DFT results

Formula, Space group, Functional, Crystal density [g/cm^3], Formation energy with respect to competing phases [meV atom⁻¹], Cohesive energy Ec [eV atom⁻¹]
RuBrCl7, "P-1, No. 2", r2SCAN+rVV10, 2.96, 33, 2.42